Within r2SCAN, Pt at the Σ13 (510)[001] symmetric tilt grain boundary in bcc Mo (one solute atom per 0.76 nm²) (remark: this method missed its lab check) is found to have an E_seg at the most favorable segregation site, relative to a substitutional site in bulk Mo (negative if bound) of -1.01 eV.